CF3C(O)O adsorbed on Ru(0001) by RPBE//rev-vdW-DF2 (remark: the same calculation in rev-vdW-DF2 missed its lab check) => formation energy with H₂O(g), CH₄(g), HF(g) and H₂(g) as reference species 4.73 eV
hydrogen interstitial near the heterointerface of an amorphous HfO₂ film on amorphous InGaZnO₄, 5.8 Å into the amorphous InGaZnO4 from interface 2, bonded to 1 O at charge +1, bonded to 1 O at charge -1, Fermi level at the VBM of amorphous InGaZnO4, against H2 molecules by r2SCAN meta-GGA (remark: one site in one model; the H stays a proton, with its electrons on the stack's own atoms; not checked against measurements) => formation energy, charge state -1 2.51 eV
Ta(NH₂)(HI)I(ads) on nitrogen-terminated ε-TaN(101̄1) by RPBE//rev-vdW-DF2 (remark: the same calculation in rev-vdW-DF2 missed its lab check; some starts fell apart, so it may be short-lived) => formation energy relative to Ta(s), HI(g), NH₃(g) and H₂(g) -2.45 eV
substitutional nitrogen impurity (N_O) in an amorphous oxide of In and Zn in the atomic ratio 1:2, at an O site originally bonded to Zn at 1.95 Å, Zn at 1.98 Å, In at 2.17 Å, In at 2.28 Å, Fermi level at the conduction band minimum, against ½N2 and ½O2 by HSE06 (relaxed in HSE06) (remark: a learned potential made the glass; not checked against measurements, and a related check on crystals missed; one site in one model) => formation energy of the defect in the +1 charge state 5.38 eV, formation energy of the defect in the 0 charge state 4.77 eV, formation energy of the defect in the -1 charge state 4.60 eV
SiHC(CH3)(NCH3)2 adsorbed on Co(0001) by rev-vdW-DF2 (remark: this method missed its lab check; some starts fell apart, so it may be short-lived) => formation energy with CH₄(g), NH₃(g), SiH₄(g) and H₂(g) as reference species 3.77 eV
Cu(CH3NC(CH3)NCH2) adsorbed on Al-terminated θ-CuAl2(001) by RPBE//rev-vdW-DF2 (remark: the same calculation in rev-vdW-DF2 missed its lab check; some starts fell apart, so it may be short-lived) => formation energy relative to Cu(s), CH₄(g), NH₃(g) and H₂(g) 4.85 eV
substitutional nitrogen impurity (N_O) in an amorphous oxide of In and Zn in the atomic ratio 1:5, at an O site originally bonded to Zn at 2.00 Å, Zn at 2.11 Å, In at 2.15 Å, In at 2.21 Å, Fermi level at the conduction band minimum, against ½N2 and ½O2 by HSE06 hybrid DFT (remark: a learned potential made the glass; not checked against measurements, and a related check on crystals missed; a single hole may be bound too weakly; one site in one model) => formation energy of the defect in the 0 charge state 4.72 eV
adsorbed cyclo-CH(O)CHCHCHCH on the (111) surface of nickel by optB88-vdW//rev-vdW-DF2 (remark: the same calculation in rev-vdW-DF2 missed its lab check) => energy of formation from H₂O(g), CH₄(g) and H₂(g) 5.19 eV
CCHCH₂CC/Ir(111) by optB88-vdW//rev-vdW-DF2 (remark: the same calculation in rev-vdW-DF2 missed its lab check) => E_f (vs. CH₄(g), H₂(g)) 5.30 eV
CHCHCHCHCHC adsorbed on Al-terminated γ-TiAl(110) by optB88-vdW//rev-vdW-DF2 (remark: the same calculation in rev-vdW-DF2 missed its lab check) => E_f (vs. CH₄(g), H₂(g)) 6.21 eV
F on O's site in amorphous In-Zn oxide (In:Zn = 5:1), at an O site originally bonded to Zn at 1.97 Å, Zn at 2.01 Å, In at 2.16 Å, In at 2.18 Å, Fermi level at the conduction band minimum, against ½F2 and ½O2 by HISS (remark: a learned potential made the glass; not checked against measurements; one site in one model) => formation energy of the defect in the +1 charge state -1.05 eV, formation energy of the defect in the -1 charge state 0.82 eV
MoH/Mo₃Si(110) (Si-terminated) by r²SCAN+rVV10//rev-vdW-DF2 (remark: the same calculation in rev-vdW-DF2 missed its lab check) => energy of formation from Mo(s) and H₂(g) 0.79 eV
O interstitial defect in amorphous In₂O₃, at a site where it rests at charge 0 as a peroxide ion, with O bonded to In at 2.21 Å, In at 2.45 Å, In at 2.57 Å, and O bonded to In at 2.18 Å, In at 2.23 Å, Fermi level at the conduction band minimum, against ½O2 by DD-PBE0 (remark: a learned potential made the glass; not checked against measurements, and a related check on crystals missed; a single hole may be bound too weakly; one site in one model; a lower form of another sort isn't counted) => formation energy of the defect in the -1 charge state 0.18 eV
CH₂N adsorbed on the TiSi₂ (131) facet terminated by silicon and titanium (C54 structure, a axis shortest, c axis longest) by RPBE//rev-vdW-DF2 (remark: the same calculation in rev-vdW-DF2 missed its lab check) => energy of formation from CH₄(g), NH₃(g) and H₂(g) 0.97 eV
Ir(acac)2 adsorbed on Si-terminated IrSi(011) (axes b < a < c), acac: acetylacetonate by rev-vdW-DF2 (remark: this method missed its lab check) => formation energy relative to Ir(s), CH₄(g), H₂O(g) and H₂(g) 8.52 eV
Mo(NH₃)F(ads) on β-Mo₂N(001) (Mo/N-term.) by r²SCAN+rVV10//rev-vdW-DF2 (remark: the same calculation in rev-vdW-DF2 missed its lab check) => formation energy relative to Mo(s), HF(g), NH₃(g) and H₂(g) -1.22 eV
CH3CHC adsorbed on Al-terminated RuAl(100) by optB88-vdW//rev-vdW-DF2 (remark: the same calculation in rev-vdW-DF2 missed its lab check) => E_f (vs. CH₄(g), H₂(g)) 3.47 eV
SiH2CH3 adsorbed on Ru/Si-terminated CsCl-type RuSi(110) by RPBE//rev-vdW-DF2 (remark: the same calculation in rev-vdW-DF2 missed its lab check) => energy of formation from CH₄(g), SiH₄(g) and H₂(g) -0.43 eV
SiH₂SiH₂* on the Si-terminated RhSi(011) surface (MnP structure type, axes b < a < c) by rev-vdW-DF2 (remark: this method missed its lab check; some starts fell apart, so it may be short-lived) => E_f (vs. SiH₄(g), H₂(g)) -1.63 eV
CH2C(C)N adsorbed on Al-terminated Al3Ta(110) by RPBE//rev-vdW-DF2 (remark: the same calculation in rev-vdW-DF2 missed its lab check) => energy of formation from CH₄(g), NH₃(g) and H₂(g) 5.05 eV
Ti(CH₃)₂ on N/Ti-terminated TiN(100) by optB88-vdW//rev-vdW-DF2 (remark: the same calculation in rev-vdW-DF2 missed its lab check) => ΔEf (vs. Ti(s), CH₄(g), H₂(g)) 0.90 eV
Mo(CO)₂(NO)/Mo(110) by r²SCAN+rVV10//rev-vdW-DF2 (remark: the same calculation in rev-vdW-DF2 missed its lab check; some starts fell apart, so it may be short-lived) => formation energy relative to Mo(s), CH₄(g), H₂O(g), NH₃(g) and H₂(g) 2.76 eV
H₂ molecule at an interstitial site in amorphous InGaZnO with an In:Ga:Zn ratio of 4:1:1, mean over sites beside voids, Fermi level at the conduction band minimum, against H2 gas by HSE06 hybrid DFT (remark: a learned potential made the glass; not checked against measurements) => defect formation energy (DFE) for q = 0, H₂ in molecular form 0.26 eV
NH₂ on Al/Co-terminated CoAl(110) by optB88-vdW//rev-vdW-DF2 (remark: the same calculation in rev-vdW-DF2 missed its lab check) => E_f (vs. NH₃(g), H₂(g)) -0.66 eV
CH₂/NbSi₂(101̄2) (Si-terminated) by optB88-vdW//rev-vdW-DF2 (remark: the same calculation in rev-vdW-DF2 missed its lab check) => E_f (vs. CH₄(g), H₂(g)) 0.46 eV
one added water molecule (whole or as two hydroxyls) in amorphous In-Ga-Zn oxide (In:Ga:Zn = 10:1:1), mean over sites beside voids, Fermi level at the conduction band minimum, against water vapour by r2SCAN meta-GGA (remark: a learned potential made the glass; not checked against measurements, and a related check on crystals missed; without dispersion) => formation energy (charge 0, as two hydroxyls) -1.53 eV, formation energy (charge 0, as a whole molecule) -0.77 eV
F on O's site in amorphous In-Ga-Zn oxide (In:Ga:Zn = 5:1:6), at an O site originally bonded to Zn at 1.97 Å, In at 2.05 Å, In at 2.12 Å, Zn at 2.33 Å, Fermi level at the conduction band minimum, against ½F2 and ½O2 by DD-PBE0 (remark: a learned potential made the glass; not checked against measurements; one site in one model) => formation energy of the defect in the +1 charge state -0.99 eV
missing O atom near the interface of a SiO₂ film on Si(110), 3.5 Å into the amorphous SiO2 from interface 1, at a site bonded to 2 Si, Fermi level at the VBM of Si, against O2 molecules by r2SCAN meta-GGA (remark: one site in one model; not converged with the cell's size; not checked against measurements) => formation energy, charge state +2 8.73 eV
Cp adsorbed on Rh(111) precovered with 7.9 CO per nm², 1.01 nm² cell by RPBE//rev-vdW-DF2 (remark: the same calculation in rev-vdW-DF2 missed its lab check on clean surfaces) => E_f (vs. CH₄(g), H₂(g)) 6.75 eV, adsorption energy relative to that on the clean surface (positive = destabilized) 1.21 eV
amorphous indium gallium oxide (In:Ga = 2:1 in atomic ratio) with interstitial oxygen, at a site where it rests at charge 0 as a peroxide ion, with O bonded to Ga at 1.98 Å, In at 2.30 Å, In at 2.32 Å, and O bonded to Ga at 2.13 Å, In at 2.13 Å, Fermi level at the conduction band minimum, against ½O2 by HISS (remark: a learned potential made the glass; not checked against measurements, and a related check on crystals missed; one site in one model) => formation energy of the defect in the 0 charge state 1.15 eV, formation energy of the defect in the -2 charge state -1.78 eV
near-interface V_O, amorphous HfO₂ on 1L MoS₂, 4.2 Å into the amorphous HfO2 from interface 1, at a site bonded to 3 Hf, Fermi level at the VBM of monolayer MoS2, against O2 molecules by r²SCAN+rVV10 (remark: one site in one model; not checked against measurements) => formation energy, charge state +1 4.02 eV, formation energy, charge state 0 6.36 eV
Ni(CH3C(O)CHC(CH2)O) adsorbed on Ni/Si-terminated NiSi(111) by RPBE//rev-vdW-DF2 (remark: the same calculation in rev-vdW-DF2 missed its lab check) => formation energy relative to Ni(s), CH₄(g), H₂O(g) and H₂(g) 5.45 eV